With r2SCAN+SOC, we obtain for RbTlZrS3 (space group P21/m) a valence spin splitting of 0.00 meV, a valence spin splitting coefficient α of 0.00 eV Å, a conduction spin splitting of 0.00 meV and a conduction spin splitting coefficient α of 0.00 eV Å.
Calculations on C20H14Te2 (space group C2/c, monoclinic) with r2SCAN+SOC yield a valence spin splitting of 0.00 meV, a valence spin splitting coefficient α of 0.00 eV Å, a conduction spin splitting of 0.00 meV and a conduction spin splitting coefficient α of 0.00 eV Å.
Calculations on Li4NiTiO6 (lithium nickel titanium oxide) (space group C2, monoclinic) with r2SCAN+SOC yield a valence spin splitting of 31 meV and a conduction spin splitting of 2 meV.
With r2SCAN+SOC, we obtain for Li2GaAlS4 (lithium gallium aluminum sulfide) (space group I-4, tetragonal) a valence spin splitting of 0.00 meV, a valence spin splitting coefficient α of 0.05 eV Å and a conduction spin splitting of 0.00 meV.